Calculated properties

When RuPtO$_{4}$ (Cmmm) (-2.4% (001) biaxial strain) is calculated with SevenNet-0 (machine-learned potential) (remark: without LO-TO splitting), the highest phonon wavenumber at q = 0 (without LO–TO splitting) is 725 cm^-1.
We ran EV93 on ordered Cd$_{0.8}$Zn$_{0.2}$Se$_{0.4}$Te$_{0.6}$ (R3m) and found that its electron band mass is 0.12 m₀.
We ran M06-SX on Ba$_{2}$MgCrO$_{6}$ (Fm-3m) and found that its calculated bandgap is 1.89 eV.
When SrPtF (R-3m) is calculated with PET-MAD-S 1.6 (machine-learned potential), the Hill-averaged shear modulus G$_{H}$ is 30.20 GPa, the VRH-averaged elastic modulus E is 81.67 GPa, the c$_{11}$ is 158.8 GPa, the c$_{12}$ is 110.9 GPa, the c$_{13}$ is 46.59 GPa and the c$_{33}$ is 129.3 GPa.